compound & symmetry & system & functional & remark & result \\
\hline
Al3Ga2InP6 & No. 1 & - & PBE & - & directionally averaged hole effective mass (harmonic mean) 0.279 m₀ \\
PtS4Sn & No. 10 & - & r2SCAN+rVV10+SOC & - & directionally averaged hole effective mass (harmonic mean) 0.517 m₀ \\
GeSb2Se4 & No. 160 & - & vdW-DF-cx & doubtful: the gap is so narrow that the bands may be inverted & directionally averaged hole effective mass (harmonic mean) 0.135 m₀ \\
Sn2PtS3Se3 & Cm & sheet, 2 layers & rVV10 & - & directionally averaged hole effective mass (harmonic mean) 0.433 m₀ \\
La2LiNaO12Ti4 & No. 139 & - & r2SCAN & doubtful & directionally averaged hole effective mass (harmonic mean) 1.229 m₀ \\
Na2GeS3 & Cmc21 & - & PBEsol & - & directionally averaged hole effective mass (harmonic mean) 1.317 m₀ \\
S4Se2Sn3 & No. 2 & - & r2SCAN+D3(BJ)-ATM & - & directionally averaged hole effective mass (harmonic mean) 0.720 m₀ \\
Cs2NbSbW2O12 & C2/m & - & PBEsol & - & directionally averaged hole effective mass (harmonic mean) 1.749 m₀; largest normal-mode wavenumber at the simulation cell's Brillouin-zone center 934.9 cm^-1 \\
Al2As4Ga2InSb & No. 8 & - & PBE & doubtful: the gap is so narrow that the bands may be inverted & directionally averaged hole effective mass (harmonic mean) 0.068 m₀ \\
Sn2S3Se & Cm & - & r2SCAN+rVV10 & - & directionally averaged hole effective mass (harmonic mean) 0.593 m₀ \\
AlCl3 & No. 12 & two-dimensional crystal, 4 layers thick & PBE+D3(BJ) & - & directionally averaged hole effective mass (harmonic mean) 1.861 m₀ \\
Ca2ZrTiO6 & I4/m & - & PBEsol & doubtful & directionally averaged hole effective mass (harmonic mean) 0.722 m₀ \\
S3Sr4Te & No. 221 & - & PBEsol & - & directionally averaged hole effective mass (harmonic mean) 0.408 m₀; arithmetic mean of the Voigt and Reuss shear moduli 30.00 GPa; modulus of elasticity (Hill average) 74.11 GPa; largest normal-mode wavenumber at the simulation cell's Brillouin-zone center 194.4 cm^-1; energy of mixing ΔE_mix (reference states: SrTe and SrS, both in space group Fm-3m) 84.40 meV per atom; ν_VRH 0.235 \\
AgGaMg2S2Se2 & No. 31 & - & PBEsol & - & directionally averaged hole effective mass (harmonic mean) 0.923 m₀; energy of mixing ΔE_mix (reference states: AgMg2GaS4 and AgMg2GaSe4, both in space group Pmn21) -0.585 meV per atom \\
N4NbO4Ta3 & No. 8 & - & PBEsol & - & directionally averaged hole effective mass (harmonic mean) 1.062 m₀ \\
Ge2HfO8Zr & No. 6 & - & r2SCAN+D3(BJ) & doubtful & directionally averaged hole effective mass (harmonic mean) 2.259 m₀ \\